Calculated properties

Compound  Functional  Enthalpy of formation [eV per atom]  measured
monoclinic Ga2O3  PET-OMat (a learned potential that was trained on PBE), at its own relaxed structure and not DFT's  -1.83  formation enthalpy -1089.1 kJ/mol (monoclinic, 298 K)